## Zr3InS6 in No. 148
r2SCAN+rVV10 results
shear modulus G: 19 GPa
Young modulus: 48 GPa

## MgZnTe2 in Pna21
DFT (r2SCAN) results
shear modulus G: 18 GPa
Young modulus: 46 GPa

## Sc8CaSiS10 in No. 1
DFT (r2SCAN) results
shear modulus G: 51 GPa
Young modulus: 124 GPa

## ZrPa2N3 in No. 164
DFT (r2SCAN) results
shear modulus G: 121 GPa
Young modulus: 311 GPa

## Si3B2N6 in I-43m
DFT (r2SCAN) results
shear modulus G: 88 GPa
Young modulus: 224 GPa

## ZrPaC2 in No. 166
DFT (r2SCAN) results
shear modulus G: 127 GPa
Young modulus: 316 GPa

## Hf2SiN4 in No. 227
DFT-PBEsol results
shear modulus G: 142 GPa
Young modulus: 356 GPa

## Pd9Co4Fe3V2 in No. 123
DFT (r2SCAN) results
shear modulus G: 75 GPa
Young modulus: 199 GPa

## Lu2O2S in No. 194
DFT (r2SCAN) results
shear modulus G: 72 GPa
Young modulus: 184 GPa

## Be3Cu28Ge5 in No. 8
DFT (r2SCAN) results
shear modulus G: 43 GPa
Young modulus: 119 GPa

## Na3Li2NbO4(O2) in C2/c
DFT (r2SCAN) results
shear modulus G: 22 GPa
Young modulus: 57 GPa

## V3Ti2Sr2Ba4O16 in No. 139
DFT (r2SCAN) results
shear modulus G: 100 GPa
Young modulus: 249 GPa

## Sn3CuRh2Zr3 in No. 44
DFT (r2SCAN) results
shear modulus G: 50 GPa
Young modulus: 134 GPa

## GeTa2Te4 in No. 14
r2SCAN+rVV10 results
shear modulus G: 26 GPa
Young modulus: 63 GPa

## columbite-type V2MgO6
DFT (r2SCAN) results
shear modulus G: 67 GPa
Young modulus: 174 GPa

## MgBi2O5 in No. 61
DFT (r2SCAN) results
shear modulus G: 47 GPa
Young modulus: 123 GPa

## Al4SnO8 in C2/m
DFT (r2SCAN) results
shear modulus G: 77 GPa
Young modulus: 200 GPa

## TaNi5PtTe2 in C2/m
DFT (r2SCAN) results
shear modulus G: 43 GPa
Young modulus: 114 GPa

## LiNaSiB3 in No. 166
DFT (r2SCAN) results
shear modulus G: 39 GPa
Young modulus: 95 GPa

## CoLa3C4 in No. 12
r2SCAN+rVV10 results
shear modulus G: 35 GPa
Young modulus: 95 GPa

## SnZn2Se4 in No. 82
r2SCAN+rVV10 results
shear modulus G: 24 GPa
Young modulus: 61 GPa

## LuPuO4 in R-3m
DFT (r2SCAN) results
shear modulus G: 90 GPa
Young modulus: 235 GPa

## Sc2ZrTlP2S2 in R-3m
DFT (r2SCAN) results
shear modulus G: 48 GPa
Young modulus: 119 GPa

## Lu2O2Se in No. 139
r2SCAN+rVV10 results
shear modulus G: 34 GPa
Young modulus: 93 GPa

## SnGeF4 in No. 4
r2SCAN+rVV10 results
shear modulus G: 14 GPa
Young modulus: 34 GPa

## Y3LaN4 in No. 129
DFT (r2SCAN) results
shear modulus G: 90 GPa
Young modulus: 219 GPa

## Ni2Zr2H5 in No. 38
DFT (r2SCAN) results
shear modulus G: 68 GPa
Young modulus: 179 GPa

## Ru2Si in Pnma
DFT (r2SCAN) results
shear modulus G: 111 GPa
Young modulus: 294 GPa

## AgSr2Li2AsTe2 in No. 194
r2SCAN+rVV10 results
shear modulus G: 26 GPa
Young modulus: 65 GPa

## AlNb3C2 in No. 164
DFT (LDA) results
shear modulus G: 116 GPa
Young modulus: 295 GPa

## NiCo2Si in No. 216
DFT (r2SCAN) results
shear modulus G: 48 GPa
Young modulus: 134 GPa

## Ni8P in No. 65
DFT (LDA) results
shear modulus G: 94 GPa
Young modulus: 250 GPa